DFT results

Compound	Space group	Method	Result
Ge	P-3m1	HSE06	calculated largest Eg near the Fermi energy 0.622 eV; calculated gap between the highest occupied and lowest unoccupied levels 0.622 eV
Sn4CuCo2	R-3m, #166	HSE03	calculated energy band gap 0.00 eV